orthorhombic WB, T/K = 600 by DFT-r2SCAN => 50% thermal conductivity accumulation frequency 106 cm-1, 90% thermal conductivity accumulation frequency 174 cm-1
Cu(C4H4N2)(SCN) (P21) by r2SCAN+rVV10 and r2SCAN (remark: signs depend on the cell's orientation) => piezoelectric constant e34 0.11 C m⁻², piezoelectric constant e36 -0.07 C m⁻²
AlBiAg2S4 (Pmn21, No. 31) by DFT-r2SCAN => Kurtz–Perry effective second-harmonic generation coefficient dKP 17.7 pm/V, maximum SHG coefficient d for parallel pump and harmonic polarizations 26.4 pm/V, Miller coefficient 0.086 pm/V
RuPtYBa3O9 (C2/m, No. 12) by DFT-r2SCAN (remark: without LO-TO splitting) => highest optical phonon frequency at Γ 803 cm-1
AgAlGeSe4 (I-4) by r2SCAN and r2SCAN+rVV10 (remark: signs depend on the cell's orientation) => electronic contribution to the Pockels coefficient r41 -3.25 pm/V, electronic contribution to the Pockels coefficient r63 -3.20 pm/V, electronic contribution to the Pockels coefficient r51 0.11 pm/V, electronic contribution to the Pockels coefficient r13 0.11 pm/V
CsCl-type KI by r2SCAN+rVV10 and r2SCAN => centre of the most intense infrared absorption band 85 cm-1, highest infrared intensity among the vibrational modes 144 km/mol, infrared intensity sum 144 km/mol, maximum polar LO phonon wavenumber 132 cm-1; vs experiment: KI (cubic, Fm-3m): zone-centre LO phonon 139 cm⁻¹
MoSnO4 (I41md, No. 109), T/K = 600 by DFT-r2SCAN => phonon frequency at 50% of cumulative κ_lat (grain size 100 nm) 112 cm-1, phonon frequency at 90% of cumulative κ_lat (grain size 100 nm) 235 cm-1
Al2Ca2SiO7 (P21, No. 4) by DFT-r2SCAN => highest lattice vibrational frequency 1060 cm-1, highest long-wavelength LO phonon frequency ωLO 1060 cm-1, average phonon frequency 447 cm-1, θD (from mean phonon frequency) 857 K, largest phonon band gap 71 cm-1, zero-point energy (ZPE) 83.1 meV/atom
LiNi2Sn (Fm-3m) by DFT-r2SCAN => plasma frequency ωp 6.5 eV, rms Fermi velocity 0.61 ×10⁶ m/s, DOS at EF summed over both spin channels 0.57 per eV per atom, total e–ph coupling constant 0.36, transport EPC parameter 0.39, phonon energy at 50% of the integrated transport EPC strength λtr 9.6 meV
AgB4O6F (C2, No. 5) by DFT-r2SCAN => highest e31,f under substrate clamping 0.19 C m⁻², maximum thin-film energy harvesting figure of merit 0.81 GPa
ScHf5N6 (C2/m) by DFT-r2SCAN => √⟨u_a²⟩ of N at 298 K 0.060 Å, RMS atomic displacement (N, b axis, 298 K) 0.060 Å, rms vibrational amplitude of nitrogen in the c direction at 298 K 0.060 Å
Al2HgS4 (I-4, No. 82), n-type conduction by r2SCAN + SOC => maximum PF/τ at room temperature 2.7 ×10¹⁰ W/(m K² s), maximum PF/τ at 600 K 11 ×10¹⁰ W/(m K² s), maximum PF/τ at 900 K 23 ×10¹⁰ W/(m K² s)
La3SiN4F (Pnma, No. 62), T/K = 300 by DFT-r2SCAN => median heat-carrier MFP 25 nm, median vg (heat carriers) 2.7 km s⁻¹, thermal-conductivity-weighted median phonon lifetime 7.2 ps
ZrK2O3 (Pnma, No. 62), n-type conduction by r2SCAN + SOC => thermoelectric power at 900 K and a carrier density of 1e+18 cm⁻³ -561 μV K⁻¹, thermoelectric power at 900 K and a carrier density of 1e+19 cm⁻³ -364 μV K⁻¹, thermoelectric power at 900 K and a carrier density of 1e+20 cm⁻³ -180 μV K⁻¹, thermoelectric power at 900 K and a carrier density of 1e+21 cm⁻³ -66 μV K⁻¹
P2Te4O13 (P21/c, No. 14) by r2SCAN and r2SCAN+rVV10 => optical dielectric constant 4.08, lattice contribution to the permittivity ε_latt 12.7, RI 2.02, optical birefringence 0.042, below-gap reflectance 0.114, electronic polarizability 31.4 Å³ per formula unit
iseite (Mo3Mn2O8) by r2SCAN+U and HSE06 => static dielectric constant 13.3